1. AlScN₂ (Cmmm), neutral vacancy on the aluminum sublattice (V_Al), +1.6% biaxial strain in the (110) plane (cubic {100}), 32-atom supercell: PBEsol average displacement of first-nearest-neighbor atoms away from the defect site 0.222 Å, maximum host-atom displacement 0.255 Å
2. CdMg₄S₅(100) (I4̄m2), film thickness 8.1 Å: PBEsol CBM depth below vacuum 3.55 eV
3. Sn3SSe5, sheet: PBEsol+D3(BJ) (remark: doubtful) CBM depth below vacuum 5.31 eV
4. Ti₂CSn MAX phase (P6₃/mmc), neutral titanium-on-tin antisite defect (Ti_Sn), 32 atoms per supercell, pure elements as reference: LDA (remark: doubtful: it includes the strain energy of another functional's geometry) energy of formation 1.49 eV
5. tetragonal Fe₂BaAs₂ (I4/mmm), cobalt atom occupying an iron lattice site (Co_Fe), 10% Co-doped: PBEsol electronic density of states near the Fermi level (within about 0.4 eV) 0.754 states/eV per atom
6. TiZrSr₂O₆(100) (I4/m), film thickness 8.4 Å: PBEsol CBM depth below vacuum 3.14 eV
7. VTiO₄(100) (P4̄2₁m), film thickness 4.6 Å: PBE mean NN distance 1.809 Å, distance between the top and bottom atomic planes of the slab 4.285 Å, separation of the closest pair of atoms 1.784 Å
8. HgCdTe₂(112̄0) (R3m), film thickness 7.0 Å: HSE06 calculated VBM–CBM gap 1.71 eV